First-principles data

the gas-phase protolysis Ti(CH3)(NH2)Cl2 + NH3 → Ti(CH3)(NH2)2Cl + HCl was studied in ωB97X-D3(BJ), where its reaction entropy at 298 K and 1 bar equals 6.4 J/(mol K) and its zero-point contribution to the reaction enthalpy equals -11.6 kJ/mol.

the gas-phase abstraction Sc(MeCp)3 + CH3 → Sc(cyclo[C(CH2)CHCHCHCH])(MeCp)2 + CH4 was studied in ωB97X-D3(BJ), where its reaction entropy at 298 K and 1 bar equals -7.9 J/(mol K) and its zero-point contribution to the reaction enthalpy equals 5.9 kJ/mol.

Within ωB97X-D3(BJ), WOCl4 + CH3SH → WO(CH3S)Cl3 + HCl (gas-phase protonolysis) is found to have a reaction entropy at 298 K and 1 bar of -14.6 J/(mol K) and a zero-point contribution to the reaction enthalpy of -3.8 kJ/mol.

Within ωB97X-D3(BJ), the gas-phase abstraction Co(N,N,N',N'-tetramethylethylenediamine)Cl2 + Cl → Co(CH3N(CH3)CH2CHN(CH3)CH3)Cl2 + HCl (tmeda: tetramethylethylenediamine) (remark: spin-contaminated) is found to have a reaction entropy at 298 K and 1 bar of 40.1 J/(mol K) and a zero-point contribution to the reaction enthalpy of -18.4 kJ/mol.

the gas-phase reaction CH3C(O)OH + SiCl(OSiH3)3 → HCl + Si(OSiH3)3(OC(O)(CH3)) (second reactant: a molecular model of a chloride; surface modeled: silica) was studied in ωB97X-D3(BJ), where its reaction entropy at 298 K and 1 bar equals -47.1 J/(mol K).

Within ωB97X-D3(BJ), the gas-phase insertion MoOCl4 + SiHCl → MoO(SiHCl2)Cl3 is found to have a reaction entropy at 298 K and 1 bar of -160.2 J/(mol K) and a zero-point contribution to the reaction enthalpy of 11.6 kJ/mol.

Within ωB97X-D3(BJ), the gas-phase oxidative addition Rh(C2H4)(acac) + CH4 → RhH(C2H4)(acac)(CH3) (acac: acetylacetonate) is found to have a reaction entropy at 298 K and 1 bar of -136.3 J/(mol K) and a zero-point contribution to the reaction enthalpy of 2.9 kJ/mol.

Within ωB97X-D3(BJ), the gas-phase reaction MoCp2 + Si(OH)(NH2)3 → MoH(OSi(NH2)3)Cp2 (second reactant: a molecular model of a silanol on nitride; surface modeled: silicon nitride) is found to have a reaction entropy at 298 K and 1 bar of -209.3 J/(mol K) and a zero-point contribution to the reaction enthalpy of 7.9 kJ/mol.